First-principles data

1. cubic Y2O3 (Ia-3), N on O's site next to N on O's site: DFT-r2SCAN metastable transition level above valence band (+1/0) 2.69 eV, metastable transition level above valence band (0/-1) 2.33 eV, metastable transition level above valence band (-1/-2) 2.28 eV
2. β-magnesium orthosilicate, Tb_{Mg} center, Wyckoff position 4e at (0, 0.25, 0.03): r2SCAN with HSE06 band edges (remark: further charges may be stable) unpaired electrons outside 4f shells (charge +1) 0.00, unpaired electrons outside 4f shells (charge 0) 1
3. olivine-type Ca2Se4Si, Ca_{i} center, in the growth environment that most promotes this defect: r2SCAN+rVV10 with HSE06 band edges (remark: further charges may be stable) formation energy with Fermi level at valence band top (charge +2) -0.84 eV, formation energy with Fermi level at valence band top (charge +1) 1.68 eV, formation energy with Fermi level at valence band top (charge 0) 4.06 eV
4. IGZO (InGaZnO4) (P2/m, monoclinic), Sn_{In}-V_{Zn} pair, compositionally ordered alloy: PBE0 (remark: the host may rearrange around Sn_In–v_Zn(+1); Sn_In–v_Zn can rearrange into a lower defect; the host may rearrange around v_Zn(0)) binding energy (positive if they attract) (Sn_In(+1) + v_Zn(0) → Sn_In–v_Zn(+1)) 0.08 eV